First-principles data

Formula, Symmetry, Case, Functional, Result
Zr-Hf-In compound Zr2HfIn3, "P4/mmm, #123", -, HSE06 hybrid DFT, calculated band-gap energy 0.00 eV
YLaRbKTe4, "P2/m, #10", -1.6% biaxial strain in the (001) plane, HSE06 hybrid DFT, volume 37.8 Å³/atom
Li3RhO4, Cmmm, -, HSE06 hybrid DFT, longest Li–neighbour distance in the first coordination sphere 2.196 Å
Zn4S2SeTe, "Pm, #6", +0.8% uniaxial strain along [100], r2SCAN meta-GGA, "lowest optical-branch frequency at the BZ center (negative for an imaginary mode) 50.36 1/cm; orientationally averaged electronic relative permittivity εr,∞ 6.261; directionally averaged long-wavelength refractive index 2.502"